Relaxed structures from a DFT study of the reaction Ni(CH2CHCH2)(Cp)* → Ni(CH2CHCH)(Cp)* + H* on Al/Ni-terminated NiAl(110) precovered with 5.3 CH3 per nm²

They can include metastable forms and reference structures, such as a clean host or a free molecule. Learned potentials proposed many of the starting structures, and made any amorphous part.

A slab (Al32C5H15Ni32), relaxed in rev-vdW-DF2 with the first 32 atoms held:
84
Lattice="9.9787 0 0 -3.3262 9.408 0 0 0 27.5" pbc="T T F"
Ni 0 0 6
Al 2.495 0 6
Ni 4.989 0 6
Al 7.484 0 6
Al -0.832 2.352 6
Ni 1.663 2.352 6
Al 4.158 2.352 6
Ni 6.652 2.352 6
Ni -1.663 4.704 6
Al 0.832 4.704 6
Ni 3.326 4.704 6
Al 5.821 4.704 6
Al -2.495 7.056 6
Ni 0 7.056 6
Al 2.495 7.056 6
Ni 4.989 7.056 6
Al 0.832 1.176 8.037
Ni 3.326 1.176 8.037
Al 5.821 1.176 8.037
Ni 8.316 1.176 8.037
Ni 0 3.528 8.037
Al 2.495 3.528 8.037
Ni 4.989 3.528 8.037
Al 7.484 3.528 8.037
Al -0.832 5.88 8.037
Ni 1.663 5.88 8.037
Al 4.158 5.88 8.037
Ni 6.653 5.88 8.037
Ni -1.663 8.232 8.037
Al 0.832 8.232 8.037
Ni 3.326 8.232 8.037
Al 5.821 8.232 8.037
Ni 4.999 0 10.017
Al 4.18 2.337 10.008
Al 0.866 4.7 9.992
Ni 3.356 4.691 10.048
Al -2.485 7.048 10.007
Ni 0.018 7.037 10.022
Al 2.508 7.036 10.038
Ni 5.011 7.032 10.015
Al 4.157 9.38 10.001
Ni 0.037 0.001 10.104
Ni 1.677 2.313 10.129
Al -0.802 2.353 10.12
Ni 6.67 2.362 10.112
Ni -1.648 4.67 10.125
Al 5.853 4.69 10.124
Al -0.823 9.4 10.105
Ni 8.244 1.077 11.905
Ni 3.386 1.235 12
Ni 4.918 3.457 12.009
Al 2.5 3.565 12.041
Ni 0.092 3.684 11.97
Al -0.821 5.923 12.029
Ni 1.666 5.906 11.996
Ni 6.681 5.988 12.015
Ni -1.712 8.17 11.996
Ni 3.305 8.194 11.958
Al 5.846 1.102 12.106
Al 4.199 5.88 12.117
Al 0.844 8.234 12.07
Al 5.729 8.24 12.067
Al 0.813 1.154 12.335
Al 7.518 3.501 12.31
C 4.627 1.963 13.704
C 1.354 4.326 13.704
C -1.935 6.713 13.701
H 3.658 1.547 14.056
H 4.676 3.016 14.061
H 0.382 3.926 14.058
H 1.432 5.376 14.056
H 7.075 6.31 14.071
H -1.864 7.761 14.063
H 5.401 1.423 14.288
H 2.12 3.769 14.284
H -1.157 6.161 14.267
C 0.664 1.145 14.371
C 7.539 3.43 14.352
H 0.483 0.122 14.737
H -0.176 1.765 14.718
H 7.538 2.387 14.706
H 6.653 3.937 14.766
H 8.429 3.917 14.78
H 1.584 1.512 14.855
